{"formula": "rhombohedral ErZr₂Fe₉", "sg": "No. 166", "case": "(112̄6) facet", "xc": "DFT (r2SCAN)", "surface energy σ [J m⁻²]": 2.23}
{"formula": "scheelite HfGeO₄", "xc": "HSE06 (on a learned potential's structures, which DFT didn't relax again where its forces were small, with any size correction from that potential's own relaxations, and in HSE06's lattice)", "HSE06 migration barrier of interstitial Cu along the lowest-energy path [eV]": 0.843}
{"formula": "monoclinic Zr₅Zn₃₉", "sg": "No. 12", "xc": "DFT (r2SCAN)", "minimum swap energy ΔE_swap over pairs of unlike atoms [eV]": 2.07}
{"formula": "Sc4Sb3Te", "sg": "Cmmm", "xc": "DFT (r2SCAN)", "ρ_calc [g cm⁻³]": 5.49, "atomisation energy per atom [eV per atom]": 4.45, "N(E_F) [per eV per atom]": 0.292}
{"formula": "tetragonal Sc₂SnO₂", "sg": "No. 139", "xc": "r²SCAN+rVV10", "elongation ratio of the Wulff shape": 1.11, "particle flatness (Wulff model)": 1, "area fraction of the dominant facet family in the Wulff shape [%]": 51, "area-weighted mean surface energy from the Wulff construction [J m⁻²]": 0.97, "energy of formation for a particle 5 nanometres in size [eV per atom]": -2.589, "Wulff shape sphericity Ψ": 0.90}
{"formula": "hexagonal NdMgGa", "sg": "No. 189", "case": "(112̄0) facet", "xc": "DFT (r2SCAN)", "surface energy σ [J m⁻²]": 1.14}
{"formula": "orthorhombic Ce₂Ta₃O₈Se₂", "sg": "No. 58", "xc": "DFT (r2SCAN)", "remark": "the magnetic order is undecided", "magnetic moment per atom [μB/atom]": 0.00}
{"formula": "rhombohedral NiCN₂", "sg": "No. 166", "xc": "r²SCAN+rVV10", "computed band-gap energy [eV]": 1.45}
{"formula": "YTi7Nb8C16", "sg": "P-1", "xc": "DFT (PBEsol)", "ΔE_f [eV per atom]": -0.72}
{"formula": "rhombohedral Fe₃O₂(O₂)₃", "sg": "No. 166", "xc": "r²SCAN+U", "maximum local magnetic moment [μB]": 3.86, "magnetisation μ_0M [T]": 0.00, "modulus of the electron spin polarization P(E_F) [%]": 0.00, "energy of the lowest non-ferromagnetic order relative to the ferromagnetic state [meV per magnetic atom]": -168}
{"formula": "antiperovskite Sr₃SnO", "sg": "No. 221", "case": "(210) facet", "xc": "r²SCAN+rVV10", "work function Φ [eV]": 2.77}
{"formula": "cubic Rh₇Ge", "sg": "No. 225", "xc": "DFT (r2SCAN)", "elongation ratio of the Wulff shape": 1, "particle flatness (Wulff model)": 1, "area fraction of the dominant facet family in the Wulff shape [%]": 64, "area-weighted mean surface energy from the Wulff construction [J m⁻²]": 2.07, "energy of formation for a particle 5 nanometres in size [eV per atom]": 0.090, "Wulff shape sphericity Ψ": 0.93}
{"formula": "rock salt HfN", "sg": "No. 225", "case": "element: Hf", "xc": "r²SCAN, initial state alone", "mean Hf 4f7/2 core-electron binding energy (CEBE) neglecting final-state effects [eV]": 14.99, "initial-state ΔE_B of Hf 4f7/2 (max − min over sites) [eV]": 0.00}
{"formula": "tetragonal Hf₂ZrGe₂", "sg": "No. 127", "xc": "DFT (r2SCAN)", "K_0 [GPa]": 137}
{"formula": "tetragonal Al₄GeTe₄", "sg": "No. 82", "case": "neutral tellurium vacancy defect", "xc": "r²SCAN+rVV10", "M_tot(with vacancy) − M_tot(pristine) [μB]": 0.00}
{"formula": "rhombohedral NaNbO₃", "sg": "No. 161", "xc": "DFT (r2SCAN)", "ΔE_f [eV per atom]": -2.74, "experimental value": "NaNbO3 (orthorhombic, Pbcm): formation enthalpy = -1287 kJ/mol, or -2.668 eV/atom (298 K)"}
{"formula": "312 MAX phase Hf₃SnC₂", "xc": "DFT (r2SCAN)", "magnetic moment per atom [μB/atom]": 0.00}
{"formula": "rhombohedral Bi₃ScO₆", "sg": "No. 148", "xc": "HSEsol", "magnetic moment per atom [μB/atom]": 0.00}
{"formula": "murdochite-type Ni6MnO8", "sg": "Fm-3m", "xc": "DFT (r2SCAN)", "G-modulus [GPa]": 91, "Young's modulus [GPa]": 235}
{"formula": "tetragonal Nb₅Te₄", "sg": "No. 87", "case": "(210) facet", "xc": "r²SCAN+rVV10", "remark": "perhaps lowered by a distortion", "surface energy σ [J m⁻²]": 0.65}
{"formula": "triclinic CuGe₁₂Si₁₆As₃", "sg": "No. 1", "xc": "DFT (r2SCAN)", "K_0 [GPa]": 83}
{"formula": "trigonal ZnGeTeO₆", "sg": "No. 149", "xc": "G₀W₀@r²SCAN", "computed difference between the direct and fundamental G0W0 band gaps without excitonic effects [eV]": 0.15}
{"formula": "tetragonal Ni₃Si", "sg": "No. 139", "case": "(001) facet, no spin", "xc": "DFT (r2SCAN)", "surface energy σ [J m⁻²]": 2.38}
{"formula": "tetragonal In₂SbSe", "sg": "No. 123", "case": "(110) facet", "xc": "RPBE", "surface energy σ [J m⁻²]": 0.11}